Computed values

Task: estimate the transition-state theory on optB88-vdW//r2SCAN+rVV10 (no better than guessing on published processes) result for the initial uptake of MoO2Cl2 with no inhibitor on Cu(100), with half a layer of Cl in fourfold hollows (c(2×2)) versus amorphous HfO2 with 6.7 OH per nm² (10 Pa precursor partial pressure) (remark: r2SCAN+rVV10 missed its lab check on sticking probabilities; first steps on ideal surfaces, not a film's selectivity; one patch of a glass that a learned potential made; the limits are for a further step that takes 1 s or no time; this approach missed its lab check on selectivity; uptake on Cl-covered Cu is rough).
Answer: lower bound on log10[r(Cl/Cu)/r(HfO₂)] at 250 °C -20.6, lower bound on log10[r(Cl/Cu)/r(HfO₂)] at 400 °C -19.6, lower bound on log10[r(Cl/Cu)/r(HfO₂)] at 550 °C -18.9, upper limit of log10 of the uptake rate on Cl-precovered Cu divided by that on HfO₂ at 250 °C -9.1, upper limit of log10 of the uptake rate on Cl-precovered Cu divided by that on HfO₂ at 400 °C -8.1 and upper limit of log10 of the uptake rate on Cl-precovered Cu divided by that on HfO₂ at 550 °C -7.4